Simulation summary

We ran r²SCAN+rVV10//rev-vdW-DF2 on the reaction Ru(Me-amd)2(CO)2* + H* → Ru(Me-amd)(CO)2* + HMe-amd* on Ru(10-15) (HMe-amd: N,N'-dimethylacetamidine, Me-amd: N,N'-dimethylacetamidinate) (remark: the same calculation in rev-vdW-DF2 missed its lab check; a lower path, on which other bonds change too, may exist; only an estimate, as no saddle converged; further bonds break past the saddle) and found that its E_TS − E_IS, with the reactants adsorbed separately as the initial state is 1.29 eV. We ran HSE06 on an Ga3≡N• dangling bond near the Si3N4/polar GaN interfaces (1.0 Å into the GaN from its (000-1) nitrogen-face interface with Si3N4 (interface 2)) (remark: one site in one model; this method missed its lab check) and found that its isotropic part of the 14N hyperfine tensor at the atom with the largest spin, charge state 0 is 35.1 MHz. We ran ωB97M-V//r²SCAN+rVV10 on the reaction O-H* + MoCp2H2 → O-MoH2(C5H5)* + CpH (MoCp2H2 = bis(cyclopentadienyl)dihydridomolybdenum) on a-SiO₂ slab with 4.1 surface OH per nm² (surface cell area 1.45 nm²) (remark: not checked against measurements; one patch of a glass that a learned potential made; the reference surface relaxed to a lower form; the slab has a lower form) and found that its reaction energy from the separated reactants to the adsorbed products is -0.29 eV, its E(separated products) − E(separated reactants) is 1.22 eV and its energy required to desorb the gaseous product is 1.51 eV. We ran rev-vdW-DF2 on r²SCAN+rVV10 geometries on one Pd atom on free-standing monolayer 1H-MoTe2 with one Te vacancy in the upper face (remark: not checked against measurements) and found that its E_b(top→bottom) through the sheet, referenced to the landing site is 3.25 eV and its penetration barrier from below, relative to the landing site is 1.26 eV. When MgNiGe (space group Pnma) (crystal structure from r2SCAN, cell edges b, a, c in order of increasing length) is calculated with PBEsol + Boltzmann transport with a constant relaxation time (remark: the same calculation in r2SCAN missed its lab check on Hall coefficients for a constant mean free path; the mean Hall coefficient's sign depends on the scattering that is assumed; so anisotropic that a polycrystal's value can lie far from the mean), the ordinary low-field Hall coefficient R_H for B ∥ a at 295 K (negative for electrons) is 2.35 ×10⁻¹⁰ m³/C, the weak-field ordinary Hall coefficient at 295 K with the magnetic field along the b axis is 0.649 ×10⁻¹⁰ m³/C, the ordinary Hall resistivity per unit field ρ_H/B at 295 K for weak B along c (negative for electron-like conduction) is 1.61 ×10⁻¹⁰ m³/C and the ordinary ⟨R_H⟩ (295 K, B → 0, orientation average) is 1.54 ×10⁻¹⁰ m³/C. When the etch step (*Si)SiBr3 + *Si-Br → *Si-*Si + SiBr4(g), where the two that stay were already bonded before the step (SiBr4 leaving, with a neighbour's Br; once the site has reacted with 2 HBr) on Si(100)-(2×1):Br with one Br on each dimer atom (1.18 nm² supercell) is calculated with transition-state theory on r²SCAN+rVV10 (remark: this method missed its lab check on barriers; includes the strain of a crowded layer), the base-10 logarithm of the rate constant over the barrier, in s⁻¹, at 25 °C is 3.1, the base-10 logarithm of the rate constant over the barrier, in s⁻¹, at 250 °C is 7.7 and the base-10 logarithm of the rate constant over the barrier, in s⁻¹, at 600 °C is 10.2. When a V_N center in c-boron nitride (charge 0, spin 1/2, about D2d symmetry, nucleus: N with 4 B at 1.53 to 1.56 Å, 1.53 Å from the atom with the most spin, mean of 8 alike) is calculated with r²SCAN on HSE06 geometries (remark: in a test radical the isotropic part was over 25% off the all-electron value), the ¹⁴N isotropic hyperfine coupling constant is 7.15 MHz and the b(¹⁴N) in A∥ = a + 2b is 0.93 MHz. When V_O in amorphous In-Ga-Zn-O (In:Ga:Zn = 1:2:1 at. ratio) (structure 7, 171 atoms per cell) is calculated with DD-PBE0 + transition-state theory with r²SCAN prefactors (remark: a learned potential made the glass; not checked against measurements), the log10 of the defect diffusion coefficient in cm²/s for charge state +2 at 100 °C is -26.3, the log10 of the defect diffusion coefficient in cm²/s for charge state +2 at 200 °C is -21.0, the log10 of the defect diffusion coefficient in cm²/s for charge state +2 at 300 °C is -17.6 and the log10 of the defect diffusion coefficient in cm²/s for charge state +2 at 400 °C is -15.2. We ran DD-PBE0 on N on O's site in amorphous In-Ga oxide (In:Ga = 3:1) (at an O site originally bonded to Ga at 1.84 Å, Ga at 1.88 Å, In at 2.18 Å, Fermi level at the conduction band minimum, against ½N2 and ½O2) (remark: a learned potential made the glass; not checked against measurements, and a related check on crystals missed; one site in one model) and found that its energy required to form the defect in charge state +1 is 5.42 eV and its energy required to form the defect in charge state -1 is 3.88 eV. We ran HSE06 on r²SCAN geometries on an O atom (bonded to 1 In, 1 Ga and 1 Zn at 1.80 to 2.12 Å) in In-Ga-Zn oxide (amorphous, 1:4:1 metal atomic ratio) (undefected host, quenched structure no. 1) (remark: such values missed their lab check; a learned potential made the glass) and found that its NQCC C_Q for ¹⁷O is 4.09 MHz. We ran ωB97M(2)//PBE0-D3(BJ) on the gas-phase reaction MoH(NMe2)3 → Mo(NMe2)2 + HNMe2 (remark: not checked against measurements; a ground state's spin is unsure) and found that its ΔH_rxn at 298 K is 175.2 kJ mol⁻¹. When the gas-phase bond fission C₂H₆ → 2 CH₃ (parent molecule: ethane) is calculated with r²SCAN-D4//ωB97X-D3(BJ) (remark: not checked against measurements), the dissociation energy at 0 K is 3.45 eV. When interstitial oxygen in amorphous indium gallium zinc oxide (In:Ga:Zn = 1:1:2) (charge -1, with O bonded to Zn at 1.89 Å, Ga at 1.98 Å, Zn at 2.09 Å, In at 2.20 Å) is calculated with r2SCAN (remark: a learned potential made the glass), the QTAIM charge of that O atom is -1.29 e. We ran RPA+rSE@PBEsol//r²SCAN+rVV10 on AlMe2Cl adsorbed on hydroxylated bixbyite In2O3(111), with 3.4 bridging OH per nm² (coverage 0.56 × 10¹⁴ cm⁻², molecular state) (remark: not checked against measurements; counts from the monomer, though the vapour can be largely dimers; at best metastable, as a reacted form is lower in r2SCAN+rVV10) and found that its adsorption energy (negative if bound) is -2.54 eV. When the gas-phase dissociative ionization e⁻ + AlMe3(NCMe) → AlMe2(NCMe) + CH3⁺ + 2 e⁻ (NCMe: acetonitrile) is calculated with r²SCAN-D4//ωB97X-D3(BJ) (remark: not checked against measurements), the reaction threshold energy from thermochemistry at 0 K is 12.94 eV. We ran r2SCAN on the extrinsic stacking fault (ESF) on (0001) in zirconium (space group P6₃/mmc) (remark: not checked against measurements) and found that its planar fault energy is 374 mJ/m² and its unrelaxed fault energy is 376 mJ/m².